Task: estimate the PBEsol ΔSCF on r2SCAN+rVV10 geometries result for a Si atom (in H7NSi3; bonded to 3 H and N) of reacted trisilylamine (split into H8NSi3 (on Hf and O) and H (on Hf)) on bare monoclinic HfO2(001) (coverage 0.95 per nm²) (remark: its lab check passed, but had no case like this; the surface is metastable, as it has a lower form; other products may be lower).
Answer: Si 2p3/2 binding energy (referenced to the vacuum level of the adsorbate-free surface, calibrated to one measured line) 106.33 eV

Q: What does HSE06 ΔSCF on r2SCAN+rVV10 geometries give for a surface Si atom (bonded to H and 3 Si; 1.1 Å below the adsorbate-free surface's top heavy atom) beside reacted HBr (split into Br (on Si) and H (on Si)) on bare Si(111), with adatoms and rest atoms (2×2) (coverage 0.65 per nm²) (remark: its lab check passed, but had no case like this; the real surface's full reconstruction is left out; other products may be lower)?
A: The Si 2p3/2 binding energy (referenced to the vacuum level of the adsorbate-free surface, calibrated to one measured line) is 104.32 eV and the XPS chemical shift of Si 2p3/2 from the substrate component is 0.22 eV.